Calculated properties

carbon-doped Hf0.5Zr0.5O2, monoclinic P21/c polymorph, 3.12% cation-site doping, fully relaxed Zr16Hf15CO64 supercell, one special quasi-random structure / r2SCAN+rVV10 / average AIM (Bader) charge of C: 2.39 e / average AIM (Bader) charge of Hf: 2.72 e / average AIM (Bader) charge of Zr: 2.68 e / average AIM (Bader) charge of O: -1.35 e